Calculated properties

[DFT-r2SCAN] rhombohedral CsLaTe₂ (112̄0) surface in R3̄m, No. 166, 7.0 Å film: CBM depth below vacuum = 2.56 eV
[PET-OMat-S (machine-learned potential)] hexagonal Sc₂Co₃Pt in P6₃/mmc, No. 194, neutral antisite Co on the Pt sublattice (Co_Pt), 36-atom cell, from the pure elements: defect formation enthalpy ΔH_f = 1.22 eV
[DFT-r2SCAN] tetragonal IrNi₅Zn₄ (110) surface in P4/mmm, No. 123, 3.7 Å film: surface energy σ = 2.01 J/m^2
[MS0] tetragonal Mg₃Sc₄Rh in P4/mmm, No. 123, neutral Sc vacancy (V_Sc) (13-fold site), 32-atom cell: density of states N(E) averaged over approximately E_F ± 0.4 eV = 0.827 states/eV per atom
[DFT-PBEsol] orthorhombic Ag₃TeSe₄ (010) surface in Pmn2₁, No. 31, 14.5 Å film: density of states N(E) averaged over approximately E_F ± 0.2 eV = 0.659 states/eV per atom
[r2SCAN+rVV10] Nb6VAl in Pm-3, Mo substituting for V, 1 in 4: substitution energy = -0.17 eV
[TASK] orthorhombic Ga₂Al₄P₃As₃ in Pmm2, No. 25: calculated width of the largest electronic gap close to E_F = 2.223 eV, calculated electronic gap between occupied and empty levels = 2.223 eV
[DFT-HSE06] orthorhombic ScAu₂Si (001) surface in Cmcm, No. 63, 13.9 Å film: WF = 4.76 eV